Calculated properties

ordered Rb0.75Na0.25F (I4/mmm) by r2SCAN shifted to the HSE06 gap -> energy at which direct absorption first reaches 1 per micrometre 7.63 eV, calculated absorption onset energy minus bandgap 0.17 eV, energy at which direct absorption first reaches 10 per micrometre 8.49 eV, 589 nm absorption coefficient due to k-conserving transitions 0.00 per μm, ideal solar cell efficiency for a 0.5 μm thick absorber with direct absorption only 0.0 %
AsCl3 (P212121) by r2SCAN+rVV10 shifted to the HSE06 gap -> energy at which direct absorption first reaches 1 per micrometre 5.26 eV, calculated absorption onset energy minus bandgap 0.37 eV, energy at which direct absorption first reaches 10 per micrometre 5.32 eV, 589 nm absorption coefficient due to k-conserving transitions 0.00 per μm, ideal solar cell efficiency for a 0.5 μm thick absorber with direct absorption only 0.0 %
C4H8MgN2O8S (P-1) by r2SCAN+rVV10 shifted to the HSE06 gap -> energy at which direct absorption first reaches 1 per micrometre 4.56 eV, calculated absorption onset energy minus bandgap 0.02 eV, energy at which direct absorption first reaches 10 per micrometre 4.61 eV, 589 nm absorption coefficient due to k-conserving transitions 0.00 per μm, ideal solar cell efficiency for a 0.5 μm thick absorber with direct absorption only 0.0 %
ScCsGeCl6 (P312) by r2SCAN+rVV10 shifted to the HSE06 gap -> energy at which direct absorption first reaches 1 per micrometre 4.38 eV, calculated absorption onset energy minus bandgap 0.00 eV, energy at which direct absorption first reaches 10 per micrometre 4.38 eV, 589 nm absorption coefficient due to k-conserving transitions 0.00 per μm, ideal solar cell efficiency for a 0.5 μm thick absorber with direct absorption only 0.0 %
C10H18O4 (P-1) by r2SCAN+rVV10 shifted to the HSE06 gap -> energy at which direct absorption first reaches 1 per micrometre 6.32 eV, calculated absorption onset energy minus bandgap 1.38 eV, energy at which direct absorption first reaches 10 per micrometre 6.46 eV, 589 nm absorption coefficient due to k-conserving transitions 0.00 per μm, ideal solar cell efficiency for a 0.5 μm thick absorber with direct absorption only 0.0 %
VK3O3Se (R3c) by r2SCAN shifted to the HSE06 gap -> energy at which direct absorption first reaches 1 per micrometre 4.26 eV, calculated absorption onset energy minus bandgap 0.00 eV, energy at which direct absorption first reaches 10 per micrometre 4.30 eV, 589 nm absorption coefficient due to k-conserving transitions 0.00 per μm, ideal solar cell efficiency for a 0.5 μm thick absorber with direct absorption only 0.0 %
NiBa2Te3O12 (R-3m) by r2SCAN+U shifted to the HSE06 gap -> energy at which direct absorption first reaches 1 per micrometre 3.61 eV, calculated absorption onset energy minus bandgap 0.76 eV, energy at which direct absorption first reaches 10 per micrometre 4.45 eV, 589 nm absorption coefficient due to k-conserving transitions 0.00 per μm, ideal solar cell efficiency for a 0.5 μm thick absorber with direct absorption only 1.5 %
MgAg2K2Br6 (C2/m) by r2SCAN+rVV10 shifted to the HSE06 gap -> energy at which direct absorption first reaches 1 per micrometre 3.59 eV, calculated absorption onset energy minus bandgap 0.25 eV, energy at which direct absorption first reaches 10 per micrometre 4.52 eV, 589 nm absorption coefficient due to k-conserving transitions 0.00 per μm, ideal solar cell efficiency for a 0.5 μm thick absorber with direct absorption only 0.8 %